Simulation summary

1. perovskite ScLaO$_{3}$: a calculation of Ce³⁺'s light (r2SCAN+U ΔSCF and a learned potential's force constants) width of each of the two Ce³⁺ emission bands at room temperature 310 meV